Computed values

amorphous SiO2 with 4.1 OH/nm², reaction O-H* + Ru(PhEt)(Et-chd) → O-Ru(PhEt)(Et-chd·H)* (Ru(PhEt)(Et-chd) = (1-ethyl-1,4-cyclohexadiene)(ethylbenzene)ruthenium), 1.45 nm² supercell, gas pressure 10 Pa
functional: transition-state theory on rev-vdW-DF2//r²SCAN+rVV10
remark: this method missed its lab check on sticking probabilities; a higher saddle may lie on the way; a lower path may exist; an approximate top, which may be no true saddle; one patch of a glass that a learned potential made; the adsorbed and transition states count from slightly different forms of the surface; the product can fall back, so it assumes a further step that takes 1 s; the slab has a lower form
base-10 logarithm of the per-site net rate in s⁻¹ at 150 °C, assuming no competing reactions: -2.4
base-10 logarithm of the per-site net rate in s⁻¹ at 250 °C, assuming no competing reactions: -5.1
base-10 logarithm of the per-site net rate in s⁻¹ at 350 °C, assuming no competing reactions: -6.9
base-10 logarithm of the per-site net rate in s⁻¹ at 450 °C, assuming no competing reactions: -8.2